Computed values

Within r²SCAN, CdPdAs4O12 (space group P-31m) is found to have a formation energy of -1.25 eV/atom. Within r²SCAN, BaCdPF (space group P4/nmm) is found to have an electronic permittivity by r2SCAN of 6.48. Within r²SCAN+rVV10, chalcopyrite copper indium diselenide (elements: metals) is found to have an energy of the cheapest swap of two unlike atoms of 0.78 eV. La3IrO7 (space group Cmcm) was studied in r²SCAN, where its elongation of the equilibrium shape equals 1.05, its flatness of the equilibrium shape equals 1.06, its share of the equilibrium shape on its main form of face equals 36 %, its mean surface energy of the equilibrium shape equals 1.031 J/m², its formation energy of a 5 nm particle equals -2.738 eV per atom and its sphericity of the equilibrium shape equals 0.92.